We ran PBEsol on the (10$\bar{1}$0) surface plane of Na$_{3}$Ba$_{3}$AsSb$_{2}$ (space group P$\bar{6}$2m, no. 189) (t$_{film}$ = 14.4 Å) and found that its calculated band gap is 0.51 eV. We ran r2SCAN on Cl substituting for O in Ba2YAuO6 (space group Fm-3m) (1 in 24) and found that its mean distance from the doped site to its 2 nearest neighbours is 2.364 Å and its change in volume per atom is 3.697 %. We ran r2SCAN on the (100) surface plane of orthorhombic perovskite CaVO$_{3}$ (t$_{film}$ = 8.0 Å) and found that its density of states within about 0.4 eV of the Fermi level is 0.177 states/eV per atom, its spin polarisation near the Fermi level is 97.80 % and its largest spin moment on one atom is 1.261 μB. We ran r2SCAN+rVV10 on the (10$\bar{1}$0) surface plane of HCoO$_{2}$ (space group R$\bar{3}$m, no. 166) (t$_{film}$ = 4.9 Å) and found that its work function is 6.49 eV.